Computed values

We ran DFT (r2SCAN) on Ba2AuCu3As4 (C222) and found that its a-axis lattice constant is 6.348 angstrom, its b-axis lattice constant is 6.364 angstrom and its c-axis length is 10.25 angstrom.
When Sr substituting for Ta in Ba2BiTaO6 (R-3) (1 in 4) is calculated with DFT (r2SCAN), the a-axis lattice constant is 6.118 angstrom, the c-axis length is 14.84 angstrom, the average bond length at the dopant site (6 nearest neighbors) is 2.335 angstrom and the change in average atomic volume is 1.641 %.
When monoclinic K$_2$HgTe$_2$ (C2/m, #12) is calculated with DFT (PBEsol), the a-axis lattice constant is 7.183 angstrom, the b-axis lattice constant is 7.034 angstrom, the c-axis length is 8.905 angstrom, the ρ is 4.187 g/cm3, the avg. NN distance r$_{NN}$ is 2.968 angstrom and the lattice parameter β (conventional cell) is 109.7 °.
We ran DFT (r2SCAN) on orthorhombic Hf$_2$ZrCoCu$_2$Al$_3$ (Amm2, #38) and found that its a-axis lattice constant is 4.009 angstrom, its b-axis lattice constant is 11.18 angstrom, its c-axis length is 6.400 angstrom, its ρ is 8.281 g/cm3, its avg. NN distance r$_{NN}$ is 2.531 angstrom and its min. internuclear distance is 2.481 angstrom.
We ran DFT (r2SCAN) on cubic Sc$_4$Os$_7$Ge$_6$ (Im$\bar{3}$m, #229) and found that its a-axis lattice constant is 8.137 angstrom.
We ran DFT (r2SCAN) on Ru$_{Pd}$ in L12 PdCu$_3$ (1 in 8) and found that its a-axis lattice constant is 3.670 angstrom, its average bond length at the dopant site (12 nearest neighbors) is 2.578 angstrom and its change in average atomic volume is -0.168 %.
We ran DFT (r2SCAN) on Si3Ge2Sn (Pmm2) and found that its a-axis lattice constant is 4.020 angstrom, its b-axis lattice constant is 4.031 angstrom and its c-axis length is 17.17 angstrom.
When Co$_{Sn}$ in LiNbO3-type ZnSnO$_3$ (R3c, #161) (1 in 8) is calculated with DFT (r2SCAN), the a-axis lattice constant is 5.256 angstrom, the c-axis length is 13.97 angstrom, the average bond length at the dopant site (6 nearest neighbors) is 2.011 angstrom and the change in average atomic volume is -1.402 %.